Computed values

DFT (r2SCAN) gives 3C-SiC (F-43m) with Mg on 3.12% of the C sites (1.5×10²¹ cm⁻³) (periodic array of neutral dopants, at the undoped r2SCAN lattice, site symmetry 3m, no spin-orbit coupling) (remark: not checked against measurements; another form is close in energy, and other methods may prefer it; the conduction band edge is ill-defined) a dopant-induced shift of the lowest CBM sublevel of -0.275 eV, a fraction of conduction-band-edge spectral weight in the lowest of the split levels of 26 %, an E(2nd-lowest split CBM level, doped) − E_CBM(undoped) of 0.037 eV, a spectral weight of the second-lowest CBM-derived level of 39 %, a change in energy on doping of the third-lowest component of the split conduction band edge of 0.078 eV and a w_3 of the split conduction band minimum of 31 %.

r2SCAN on r2SCAN+rVV10 geometries predicts that 2H-WS2:Te (P63/mmc, 6.25% S-site substitution, [Te] = 2.3×10²¹ cm⁻³) (ordered uncharged dopants in a bulk layered crystal, r2SCAN+rVV10-optimized lattice of the undoped material, spin-orbit effects ignored) (remark: not checked against measurements) has a dopant-induced shift of the lowest CBM sublevel of -0.117 eV, a fraction of conduction-band-edge spectral weight in the lowest of the split levels of 48 %, an E(2nd-lowest split CBM level, doped) − E_CBM(undoped) of -0.027 eV, a spectral weight of the second-lowest CBM-derived level of 31 %, a change in energy on doping of the third-lowest component of the split conduction band edge of 0.026 eV and a w_3 of the split conduction band minimum of 17 %.